First-principles data

## Ir1 Rh1 Y2 (space group No. 225), Au substitutional on Ir (Au<sub>Ir</sub>), 1 in 8
hybrid DFT (HSE06) results
density of states within about 0.4 eV of the Fermi level: 0.351 states/eV per atom

## Co8 Ir1 (space group No. 139)
MACE-MPA-0 (machine-learned potential) results
bulk modulus: 208 GPa

## Mg1 Zr3 (space group No. 166)
DFT (PBEsol) results
volume: 22.4 Å³ per atom

## zinc-blende ZnS, Se substitutional on Zn (Se<sub>Zn</sub>), 1 in 27
B1WC results
theoretical widest gap near the Fermi level: 2.299 eV
theoretical gap between filled and empty levels: 2.299 eV
observed: undoped ZnS (zinc blende, F-43m): band gap = 3.68 eV (direct, bulk)